{"formula": "monoclinic CaP4(010)", "sg": "P2_1/c", "case": "10.3 Å film", "xc": "HSE06", "valence band maximum below the vacuum level [eV]": 4.86}
{"formula": "V13Pd3", "sg": "Amm2", "xc": "HSE06", "N(E) within ~0.4 eV of E_F [states/eV per atom]": 0.728}
{"formula": "orthorhombic MoO3", "case": "lithium substituting for molybdenum (LiMo), 25% Li", "xc": "r²SCAN+rVV10", "M_tot per cell [μB]": 3, "maximum local spin moment [μB]": 0.823}
{"formula": "tetragonal Sc4AsSe4(110)", "sg": "I4/m", "case": "18.0 Å film", "xc": "r²SCAN+rVV10", "calculated band-gap energy [eV]": 0.00}
{"formula": "La4Pd2Ag5", "sg": "P2/m", "xc": "r²SCAN+SOC", "remark": "doubtful: it includes the strain energy of another functional's geometry", "enthalpy of formation [eV per atom]": -0.43}
{"formula": "tetragonal CeRu4Sn6", "sg": "I-42m", "xc": "SevenNet-0 (machine-learned potential)", "enthalpy of formation [eV per atom]": -0.37}
{"formula": "trigonal Hf2Sn2S7Se", "sg": "P3m1", "case": "indium substituting for tin (InSn) (next to 6 S), 1 in 6", "xc": "r²SCAN+D3(BJ)", "M_tot per cell [μB]": 0.973, "maximum local spin moment [μB]": 0.095}
{"formula": "LaIr2In2", "sg": "I4/mmm", "xc": "vdW-DF-cx", "N(E) within ~0.2 eV of E_F [states/eV per atom]": 0.761}
{"formula": "monoclinic SiO2", "sg": "C2/m", "case": "gallium substituting for silicon (GaSi) (site 2 of 3), 1 in 12", "xc": "PBEsol", "M_tot per cell [μB]": 1, "maximum local spin moment [μB]": 0.147}
{"formula": "tetragonal YbNi2Ge2", "sg": "I4/mmm", "xc": "rev-vdW-DF2", "remark": "doubtful: it includes the strain energy of another functional's geometry", "enthalpy of formation [eV per atom]": -0.62}
{"formula": "orthorhombic Rb2PbTe2", "sg": "Ibam", "case": "neutral rubidium monovacancy (VRb), 30-atom cell, from the pure elements", "xc": "SCAN+rVV10", "remark": "doubtful: it includes the strain energy of another functional's geometry", "E_form [eV]": 2.47}
{"formula": "rhombohedral CuNi2TeO6", "sg": "R3", "case": "aluminum substituting for copper (AlCu), 1 in 4", "xc": "SOGGA11", "N(E) within ~0.4 eV of E_F [states/eV per atom]": 0.495, "near-E_F spin polarization [%]": -5.73, "M_tot per cell [μB]": 0.132, "maximum local spin moment [μB]": 1.473}
{"formula": "tetragonal BaZrO3", "sg": "I4/mcm", "xc": "PBEsol", "enthalpy of formation [eV per atom]": -3.43, "experiment": "BaZrO3 (cubic, Pm-3m): formation enthalpy = -1769 kJ/mol (298 K)"}
{"formula": "orthorhombic AuAg5Zn6", "sg": "Cmmm", "xc": "r²SCAN+D3(BJ)", "N(E) within ~0.4 eV of E_F [states/eV per atom]": 0.232}
{"formula": "orthorhombic CaRhSn2(001)", "sg": "Cmcm", "case": "11.2 Å film", "xc": "PBEsol", "work function [eV]": 4.07}
{"formula": "orthorhombic TaVB3(001)", "sg": "Cmcm", "case": "6.1 Å film", "xc": "HSE06", "N(E) within ~0.2 eV of E_F [states/eV per atom]": 0.200}